DFT results

| crystal | symmetry | case | theory | remark | result |
|---|---|---|---|---|---|
| FeCo7Ni4 | Cm, monoclinic | nickel-site copper (next to 3 Co, 2 Fe and 7 Ni), 1/12 substitution | PBEsol | - | a 12.79 Å; cell length b 2.455 Å; c-axis length 8.022 Å; avg. dopant–NN distance (12 neighbors) 2.475 Å; ΔV/V (per-atom volumes) 0.230 % |
| Hf5Ge3 | P6_3/mcm, hexagonal | hafnium-site lanthanum (8-fold site), 1/20 substitution | LDA | doubtful: it includes the strain energy of another functional's geometry | substitution energy 2.21 eV |